| formula | space group | method | compression modulus [GPa] |
|---|---|---|---|
| Cu6MoO8 | R-3 | r2SCAN+U | 158 |
| SrLaO2Br | Cmcm | r²SCAN | 37 |
| MnFe6Ga3 | P21/m | r²SCAN | 132 |
| κ-Hf9W4S | - | r²SCAN | 144 |
| Hg3BeS4 | I-42m | r²SCAN | 67 |
| Mo3Ru | Pm-3n | r²SCAN | 285 |
| Y2GeO2 | I4/mmm | r2SCAN+rVV10 | 74 |
| Ag2CuFeO4 | P2/m | r2SCAN+U | 149 |
| SrNi2Si2N | I4/mmm | r²SCAN | 135 |
| V6O11 | P-1 | r2SCAN+U | 198 |
| Sr2LuPaO6 | P21/c | r²SCAN | 133 |
| Ca3LaGe2 | Pmc21 | GGA-PBEsol | 41 |